Simulation summary

At the GGA-PBEsol level, S substituting for Cl in Rb2PdF2Cl2 (Cmmm) (1 in 8) shows a net spin moment of the cell of 1 μB and a largest spin moment on one atom of 0.407 μB.
At the HSE06 level, the (110) surface of Hf2FeIn intermetallic (P4/mmm) (film 10.7 angstroms in thickness) (remark: doubtful: it includes the strain energy of another functional's geometry) shows a surface energy of 1.66 J/m2.
According to r²SCAN, the (010) surface of TaNbMo2 intermetallic (Cmm2) (film 4.6 angstroms in thickness) has a mean distance to the nearest neighbour of 2.612 Å, a distance between the film's outermost nuclei of 2.404 Å and a shortest distance between two atoms of 2.488 Å.
According to r2SCAN+SOC, a neutral Hf vacancy defect (16-fold site) in hafnium ruthenium silicide (Hf2RuSi2) (C2/m) (relative to the pure elements, supercell of 30 atoms) (remark: doubtful: it includes the strain energy of another functional's geometry) has a formation energy of 3.86 eV.
According to N12, chromium aluminum germanide (Cr6AlGe) (Pm-3) has a calculated band gap of 0.00 eV.
According to r²SCAN, the (10-10) surface of HfMoSi (P-62m) (6.1 Å film) has a density of states within about 0.2 eV of the Fermi level of 0.886 states/eV per atom.
According to HSE06, the (100) surface of iridium copper oxide (Ir2CuO6) (P42/mnm) (film 4.5 angstroms in thickness) has a density of states within about 0.2 eV of the Fermi level of 0.252 states/eV per atom.
At the r²SCAN level, PbSnSeTe (R-3m) shows a lattice constant a of 4.439 Å and a lattice constant c of 43.45 Å.